Simulation summary

| formula | space group | theory | enthalpy of mixing ΔH_mix with respect to pure P63/mmc ruthenium and P63/mmc iridium [meV per atom] |
|---|---|---|---|
| IrRu | C2/m | RPA@r2SCAN | -77.04 |